{"compound": "YSc2In3Se6", "space_group": "C2/m", "method": "r²SCAN", "density [g/cm³]": 5.203, "mean distance to the nearest neighbour [Å]": 2.863, "lattice constant a [Å]": 6.926, "lattice constant b [Å]": 11.98, "lattice constant c [Å]": 8.007, "β of the conventional cell [°]": 106.7}
{"compound": "Cs4H4SeS3", "space_group": "Cm", "method": "r²SCAN", "density [g/cm³]": 3.077, "mean distance to the nearest neighbour [Å]": 2.003, "lattice constant a [Å]": 9.796, "lattice constant b [Å]": 10.93, "lattice constant c [Å]": 7.903, "β of the conventional cell [°]": 115.0}
{"compound": "Cu2ZnSnSe2S2", "space_group": "P-421m", "system": "2:2 superlattice", "method": "r²SCAN", "density [g/cm³]": 5.170, "mean distance to the nearest neighbour [Å]": 2.368, "lattice constant a [Å]": 5.548, "lattice constant c [Å]": 11.13, "mean distance from S to its 4 nearest neighbours [Å]": 2.362, "mean distance from Se to its 4 nearest neighbours [Å]": 2.454}
{"compound": "InOCl", "space_group": "Pmmn", "method": "r2SCAN+D3(BJ)", "density [g/cm³]": 4.736, "mean distance to the nearest neighbour [Å]": 2.265, "lattice constant a [Å]": 3.539, "lattice constant b [Å]": 4.089, "lattice constant c [Å]": 8.056, "mean distance from the In site to its 4 nearest neighbours [Å]": 2.188, "observed": "density = 4.64 g/cm³"}
{"compound": "TiZrZn2", "space_group": "P4/mmm", "method": "r²SCAN", "density [g/cm³]": 6.694, "mean distance to the nearest neighbour [Å]": 2.747, "lattice constant a [Å]": 3.214, "lattice constant c [Å]": 6.482, "mean distance from the Ti site to its 8 nearest neighbours [Å]": 2.701}
{"compound": "BaSrIn2O6", "space_group": "Fm-3m", "method": "r²SCAN", "density [g/cm³]": 6.248, "mean distance to the nearest neighbour [Å]": 2.264, "lattice constant a [Å]": 8.365, "mean distance from Ba to its 12 nearest neighbours [Å]": 2.957, "mean distance from Sr to its 12 nearest neighbours [Å]": 2.957}
{"compound": "Li2Zn2AsP", "space_group": "Cm", "method": "HSE", "density [g/cm³]": 4.332, "mean distance to the nearest neighbour [Å]": 2.497, "lattice constant a [Å]": 15.05, "lattice constant b [Å]": 4.084, "lattice constant c [Å]": 7.078, "β of the conventional cell [°]": 118.0}
{"compound": "Rb2CdF6", "space_group": "Fm-3m", "method": "r²SCAN", "density [g/cm³]": 4.176, "mean distance to the nearest neighbour [Å]": 2.265, "lattice constant a [Å]": 8.582}